Calculated properties

formula & space group & system & theory & theoretical electronic band gap [eV] \\
\hline
orthorhombic RePd2 & Cmcm, #63 & in the unit cell of ReNi2 & r2SCAN & 0.00 \\